Simulation summary

With HSE06, we obtain for Pb2ZnSTe2 (I4/mmm) (at 4.5 GPa) (remark: doubtful) a calculated smallest direct gap of 1.565 eV.
With WC, we obtain for tetragonal Ba2MgHgAs4 (I-4m2, no. 119) (remark: doubtful: it includes the strain energy of another functional's geometry) an energy of formation of -0.82 eV per atom.
Calculations on monoclinic CaVI4 (P2/m, no. 10) with r2SCAN+D3(BJ) yield an energy of formation of -1.57 eV per atom.
Calculations on Ni8AgAu3 (P-6m2) with r2SCAN yield a density of states within about 0.4 eV of the Fermi level of 1.171 states/eV per atom and a largest spin moment on one atom of 0.810 μB.